DFT results

With G0W0@r2SCAN, we obtain for NaTe2O4Cl (P4/mmm, No. 123) a computed G0W0 band gap of 1.55 eV.
With r2SCAN+rVV10, we obtain for Tl8Si3Te3S7 (P1, No. 1) a computed band gap of 1.63 eV.